Relaxed structures from a DFT study of Ti on Hf's site next to Zr on Hf's site in HfO2 (P21/c)

They can include metastable forms, forms that only their symmetry keeps from distorting, and reference structures, such as a clean host or a free molecule. Many lattices were held, and may come from another functional. Learned potentials proposed many of the starting structures, and made any amorphous part.

A supercell with the defect (46 Hf, 96 O, 1 Ti and 1 Zr atoms, charge -1, net moment 1 μB), relaxed in HSE06:
144
Lattice="-4.2489 10.3633 -5.2169 4.2489 10.3633 5.2169 11.0918 -5.1816 -5.2374" pbc="T T T"
Zr 7.778 5.378 -8.929
O 6.171 6.517 -7.951
O 6.633 3.835 -7.72
O 6.653 9.028 -7.731
O 8.469 0.864 -7.035
O 3.363 6.055 -7.037
O 8.491 6.055 -7.033
O 8.48 11.239 -7.043
Hf 5.078 4.971 -6.759
Hf 5.081 10.14 -6.758
Hf 7.302 2.373 -6.314
Hf 2.167 7.564 -6.29
Hf 7.309 7.552 -6.32
O 9.027 -1.719 -6.036
O 3.906 3.462 -6.027
O 9.013 3.462 -6.024
O -1.183 8.632 -6.004
O 3.914 8.639 -6.033
O 9.024 8.647 -6.038
O 10.853 -3.92 -5.363
O 10.859 6.437 -5.353
O 10.839 11.622 -5.354
O 5.737 1.256 -5.343
O 10.846 1.262 -5.344
O 0.636 6.421 -5.348
O 5.744 6.438 -5.345
O 0.613 11.624 -5.335
O 5.736 11.617 -5.343
O 6.213 3.928 -5.111
O 1.135 9.115 -5.14
O 6.222 9.107 -5.119
O 8.044 1.72 -4.425
O 2.946 6.9 -4.427
O 8.051 6.902 -4.431
O -2.176 12.101 -4.418
O 2.925 12.075 -4.427
O 8.045 12.082 -4.431
Hf 9.771 -2.377 -4.155
Ti -0.481 7.998 -4.179
Hf 9.772 7.99 -4.156
Hf 9.764 13.169 -4.15
Hf 4.641 2.817 -4.138
Hf 9.762 2.807 -4.15
Hf 4.65 7.991 -4.15
Hf -0.456 13.175 -4.137
Hf 4.637 13.165 -4.143
Hf 6.869 0.216 -3.703
Hf 11.989 0.222 -3.715
Hf 1.724 5.436 -3.702
Hf 6.874 5.4 -3.705
Hf 11.986 5.398 -3.716
Hf 1.733 10.544 -3.704
Hf 6.871 10.579 -3.703
Hf 12.005 10.599 -3.721
Hf 6.871 15.765 -3.699
O 8.592 -0.872 -3.426
O 3.463 4.317 -3.419
O 8.587 4.31 -3.418
O -1.626 9.478 -3.394
O 3.482 9.495 -3.422
O 8.588 9.49 -3.425
O 3.475 14.673 -3.42
O 8.583 14.671 -3.424
O 5.307 1.338 -2.73
O 10.42 1.335 -2.736
O 0.182 6.521 -2.711
O 5.312 6.52 -2.734
O 10.421 6.51 -2.743
O 0.192 11.705 -2.727
O 5.308 11.7 -2.732
O 10.417 11.694 -2.74
O 5.302 16.882 -2.736
O 5.786 -1.335 -2.517
O 0.671 3.847 -2.499
O 10.896 3.846 -2.509
O 5.781 3.851 -2.504
O 5.787 9.031 -2.504
O 10.893 9.019 -2.512
O 0.699 9.053 -2.485
O 0.673 14.212 -2.5
O 5.783 14.211 -2.5
O 2.498 0.863 -1.8
O 7.615 0.869 -1.82
O 2.506 6.07 -1.822
O 7.618 6.056 -1.818
O 12.731 6.054 -1.832
O 2.506 11.238 -1.815
O 7.617 11.236 -1.821
O 2.504 16.413 -1.821
Hf 4.224 -0.233 -1.51
Hf -0.888 4.984 -1.536
Hf 4.207 4.969 -1.543
Hf 9.332 4.966 -1.536
Hf -0.887 10.124 -1.545
Hf 4.21 10.146 -1.534
Hf 9.338 10.147 -1.544
Hf -0.89 15.334 -1.526
Hf 4.222 15.332 -1.523
Hf 1.327 2.378 -1.09
Hf 6.435 2.37 -1.089
Hf 11.55 2.374 -1.096
Hf 1.31 7.565 -1.112
Hf 6.439 7.559 -1.092
Hf 11.563 7.559 -1.102
Hf 1.328 12.732 -1.091
Hf 6.438 12.738 -1.088
Hf 1.356 17.915 -1.055
O 3.043 3.468 -0.808
O 8.154 3.46 -0.814
O 13.259 3.469 -0.815
O 3.046 8.643 -0.807
O 8.155 8.649 -0.811
O 3.042 13.827 -0.804
O 4.875 6.439 -0.124
O 9.991 6.44 -0.13
O 4.875 11.615 -0.121
O 0.244 3.932 0.112
O 5.353 3.927 0.105
O 10.459 3.925 0.104
O 0.235 9.102 0.118
O 5.355 9.104 0.111
O 10.467 9.108 0.097
O 0.243 14.293 0.111
O 5.35 14.282 0.112
O 0.228 19.461 0.108
O 2.068 6.9 0.792
O 7.186 6.9 0.788
O 12.301 6.898 0.783
O 2.074 12.076 0.796
O 7.182 12.078 0.796
O 2.064 17.253 0.793
Hf 3.783 7.984 1.079
Hf 8.901 7.991 1.072
Hf 3.788 13.171 1.08
Hf 6.009 5.4 1.519
Hf 6.009 10.572 1.528
O 2.613 4.315 1.805
O 2.611 9.487 1.809
O 7.721 9.482 1.811
O 2.609 14.663 1.81
O 4.443 6.513 2.489
O 4.444 11.697 2.489
O 4.923 9.029 2.725
Hf 3.358 10.142 3.692
